Calculations on one impact of a neutral 25 eV F atom on fluorine-terminated silicon (100) in the 2×1 reconstruction (one F at each end of every dimer) (incident along the normal, aimed at a point 0.1 Å from the highest Si atom, on a line that passes 0.59 Å from F 1.5 Å above the top and 0.10 Å from Si at the top, slab at 0 K, depths below the host's highest atom, negative above it) with r2SCAN molecular dynamics (remark: one trajectory, not a mean) yield a projectile depth d(t = 24.9 fs) of -1.46 Å, a projectile depth d(t = 30.9 fs) of -1.04 Å, a projectile depth d(t = 85 fs) of -0.08 Å, a projectile depth d(t = 160 fs) of -1.04 Å, a projectile depth d(t = 329.3 fs) of -1.37 Å and a projectile depth d(t = 445.1 fs) of -0.27 Å.